{"formula": "BaIr", "sg": "P63/mmc", "case": "v_Ir× (site 2 of 2), 32-atom host supercell", "xc": "BLYP", "density of states within about 0.4 eV of the Fermi energy [states/eV per atom]": 1.071}
{"formula": "β-ZrSi", "sg": "Cmcm", "case": "Zn_Si, site fraction 1/12", "xc": "AM05", "density of states within about 0.4 eV of the Fermi energy [states/eV per atom]": 0.355}
{"formula": "TaS2", "sg": "R-3m", "case": "Ga_Ta, site fraction 1/8", "xc": "GAM", "density of states within about 0.4 eV of the Fermi energy [states/eV per atom]": 0.413}
{"formula": "Ta2NbW5", "sg": "P-4m2", "xc": "BEEF-vdW", "density of states within about 0.4 eV of the Fermi energy [states/eV per atom]": 0.559}